Crystal, Symmetry, Method, Result
Ca6Ag5Sb (calcium silver antimonide), Immm, DFT (r2SCAN), maximum ρλ over the transport axes 33.1 ×10⁻¹⁶ Ω m²
BaSrCuO3 (barium strontium copper oxide), C2/m, r2SCAN+U, maximum spin moment within an atomic sphere 0.52 μ_B
TbAgAs2 (terbium silver arsenide), Pnma, DFT (r2SCAN), "CIE 1976 lightness 76; colour parameter a* -3; colour coordinate b* 3; CIE 1976 a,b chroma 4"
K3Ce3PaSe8 (potassium cerium protactinium selenide), R-3m, r2SCAN+rVV10 shifted to the HSE06 gap, long-wavelength index of refraction 2.18; electronic dielectric constant 4.74; n at 589 nm 2.27; long-wavelength Δn 0.178; birefringence Δn at 589 nm 0.234; direct-transition absorption onset at α = 1 × 10⁴ cm⁻¹ 1.97 eV
Ra3SrPo4, Cmmm, hybrid DFT (HSE06), "calculated direct band gap 2.17 eV; calculated energy gap including spin-orbit interaction 1.36 eV; calculated direct gap E_g,dir with spin-orbit coupling included 1.36 eV"
PdAg, C2/m, DFT (r2SCAN), Bader volume averaged over Pd sites 16.3 Å^3; Bader volume averaged over Ag sites 15.7 Å^3
Ti2RuPdSb2 (titanium ruthenium palladium antimonide), I-42d, r2SCAN shifted to the HSE06 gap, calculated offset of the absorption onset above the band gap 0.38 eV; direct-transition absorption onset at α = 10 × 10⁴ cm⁻¹ 1.81 eV; direct-transition absorption coefficient α(589 nm) 47 per μm; theoretical maximum power conversion efficiency of a 0.5 μm thick solar cell from direct absorption 23.0 %
Bi25O38 (bismuth oxide), P1, DFT (r2SCAN), electron band mass 26.00 m0
Cs3AsO3S, P21/m, r2SCAN+rVV10 shifted to the HSE06 gap, long-wavelength index of refraction 1.79; electronic dielectric constant 3.21; n at 589 nm 1.82; long-wavelength Δn 0.084; birefringence Δn at 589 nm 0.097; constringence 35
Bi2CoTiO6 (bismuth cobalt titanium oxide), R3, r2SCAN+U shifted to the HSE06 gap, long-wavelength index of refraction 2.44; electronic dielectric constant 5.95; n at 589 nm 2.56; long-wavelength Δn 0.101; birefringence Δn at 589 nm 0.127; constringence 16
V3O5F, Pmn2_1, r2SCAN+U shifted to the HSE06 gap, calculated offset of the absorption onset above the band gap 0.14 eV; direct-transition absorption onset at α = 10 × 10⁴ cm⁻¹ 1.64 eV; direct-transition absorption coefficient α(589 nm) 30 per μm; theoretical maximum power conversion efficiency of a 0.5 μm thick solar cell from direct absorption 27.9 %
Sn2Cs3Br4Cl3, Immm, hybrid DFT (HSE06), "calculated direct band gap 1.42 eV; calculated energy gap including spin-orbit interaction 1.27 eV; calculated direct gap E_g,dir with spin-orbit coupling included 1.27 eV"
La3CuAu2In3 intermetallic, P-62m, DFT (r2SCAN), interband part of Im ε(ω) at a photon energy of 3 eV 11; interband part of Im ε(ω) at a photon energy of 5 eV 6.9
Mg2Pt4Al3 intermetallic, Cmce, DFT (r2SCAN), Pt-5d N(E_F) per eV per Pt atom 0.19; Al-3p N(E_F) per eV per Al atom 0.38
ZrAgAu intermetallic, P-6m2, DFT (r2SCAN), enthalpy of formation -0.33 eV/atom
AuS2Br2, P-1, r2SCAN+rVV10, energy offset between the first and second valence bands 0.24 eV